{"compound": "F on O's site in amorphous In-Ga oxide (In:Ga = 1:1)", "system": "at an O site originally bonded to Ga at 1.84 Å, Ga at 1.84 Å, In at 2.18 Å", "method": "DD-PBE0", "remark": "a learned potential made the glass; not checked against measurements; one site in one model; includes a lasting rearrangement of the glass", "Fermi level, counted upwards from the conduction band minimum, at which the ion takes two electrons and parts into a neutral O vacancy and a distant ion (charge +1) [eV]": 0.24}
{"compound": "amorphous Ga₂O₃ (a-Ga₂O₃)", "system": "Ga atom (bonded to 5 O at 1.81 to 2.14 Å), defect-free, quenched sample 8", "method": "r2SCAN meta-GGA", "remark": "such values missed their lab check; a learned potential made the glass", "⁷¹Ga C_Q [MHz]": 21.7, "ηQ": 0.80}
{"compound": "m-HfO₂", "system": "Hf-site Ta complexed with Hf-site Lu, charge +1, spin 1/2, about C1 symmetry", "method": "DD-PBE0 on HSE06 geometries", "total hafnium spin population [electrons]": -0.03, "total lutetium spin population [electrons]": 0.00, "total oxygen spin population [electrons]": 1.04, "total tantalum spin population [electrons]": 0.00}
{"compound": "α-cristobalite SiO2(101) with 4.9 single silanols per nm²", "system": "reaction O-Sn(tBu)(NMe2)2* + NH3 → O-Sn(tBu)(NH2)(NMe2)* + HNMe2 (co-reactant's ligand exchange; following O-H* + Sn(tBu)(NMe2)3 → O-Sn(tBu)(NMe2)2* + HNMe2; the grafted Sn is bonded to one O of the surface), 1.63 nm² cell", "method": "RPBE//r²SCAN+rVV10", "remark": "not checked against measurements", "energy of adsorption of the unreacted species (exothermic taken as negative) [eV]": -0.31, "energy of reaction ΔEr (reactants and products both separated) [eV]": -0.39, "net energy change for adsorption plus surface reaction, starting from separated reactants and excluding product desorption [eV]": -0.45, "energy of desorption of the volatile reaction product [eV]": 0.06}
{"compound": "reaction Ir(MeCp)(cod)* → Ir(MeCp)* + cod* on Ir(111) precovered with 0.6 (MeCp) per nm²", "system": "1.61 nm² cell, cod: 1,5-cyclooctadiene", "method": "harmonic transition-state theory on RPBE//rev-vdW-DF2", "remark": "DFT didn't follow the whole path; may be too fast, as any rise to the separated fragments isn't counted; the reactant is unbound in this method, so this means little", "200 °C forward rate constant, log10(k/s⁻¹)": -12.6, "300 °C forward rate constant, log10(k/s⁻¹)": -8.1, "400 °C forward rate constant, log10(k/s⁻¹)": -4.9}
{"compound": "Si–O bond cleavage in Si(OH)₃-OSi(OH)₃ (a cluster model of SiO₂) by H₃PO₄ in aqueous solution", "system": "4 further explicit waters, etchant at 1 mol/L, associative path", "method": "r²SCAN-D4/SMD//B3LYP-D4", "remark": "this method missed its lab check", "activation free energy at 25 °C (largest rise from the reactants or any earlier minimum) [kJ mol⁻¹]": 60.4, "log10 of the Eyring rate constant per bond (s⁻¹) at 25 °C and 1 M etchant": 2.2}
{"compound": "fluorinated α-Al2O3(0001), with 15.3 bridging F per nm², then modified (O replaced by 2 F: 1.5 per nm²)", "system": "recoil ejection of AlF2 from the surface, kick along the outward normal to the group AlF2 as a whole, which has 3 Al-F bonds to the surface and whose Al lies 1.10 Å below the highest atom, 1.37 nm² cell at 0 K", "method": "r²SCAN molecular dynamics", "remark": "not checked against measurements", "outward E_kin of AlF₂ after escape (estimate for 11.42 eV recoil) [eV]": 0.37, "outward E_kin of AlF₂ after escape (estimate for 12.32 eV recoil) [eV]": 1.57}
{"compound": "cubic Y2O3", "space_group": "Ia-3", "system": "Zn on Y's site, on the Y site with 6 O neighbours at a mean 2.28 Å, net spin 3 μB at charge +2 and 2 μB at charge +1, in a metastable form at charge +1", "method": "DD-r²SCAN", "remark": "the same atoms are lower as another defect; the spin is unsure; the host also self-traps holes; such values missed their lab check", "vertical photoionization energy for hole emission from charge state +2 [eV]": 2.59}
{"compound": "reaction Ta((CH3)3CN)* → Ta* + (CH3)3CN* on Al-terminated Al3Ta(110) precovered with 17.2 Al per nm²", "system": "1.4 nm² cell", "method": "r²SCAN+rVV10//rev-vdW-DF2", "remark": "this method puts whole depositions too far uphill; the surface itself rearranges; the layer rearranges into a higher form than its reference, and a lower one may exist; an adsorbed state may be short-lived", "reaction energy at infinite separation of the adsorbed species [eV]": 0.16}
{"compound": "m-phase HfO₂(010) film between TiN(001) contacts", "system": "N atom (bonded to 1 N at 1.40 Å and 4 Ti at 1.99 to 2.15 Å; 2.4 Å from the defect's centre; 0.4 Å into the electrode from the electrode's outer plane) at interstitial F (2.3 Å into the electrode from the electrode's outer plane) in a stack", "method": "r2SCAN meta-GGA", "remark": "one small model of the interface; the stack has a lower, rebuilt form; includes a wider rearrangement of the stack; atoms move off their sites", "net atomic charge of N from Bader analysis of the ground state [e]": -1.07}
{"compound": "CH₃CH₂OH* dissociation to CH₂CH₂OH* and H* on Ru(0001) with 1.9 preadsorbed methylcyclopentadienyl groups per nm²", "system": "1.59 nm² cell", "method": "optB88-vdW//rev-vdW-DF2", "remark": "the same calculation in rev-vdW-DF2 missed its lab check on clean surfaces' barriers", "intrinsic activation energy of the surface step, from the adsorbed reactant [eV]": 1.03, "reverse activation barrier from the separately adsorbed products [eV]": 1.06}
{"compound": "cubic Al", "space_group": "Fm3̄m, no. 225", "system": "isolated [111] nanowire with a diameter of 2.1 nm, made, 151 atoms per repeat, 300 K, current along the wire", "method": "RPBE on rescaled r²SCAN geometries", "remark": "not checked against measurements", "ballistic conductance for a Fermi level shift of +0.2 eV [G₀]": 32.7}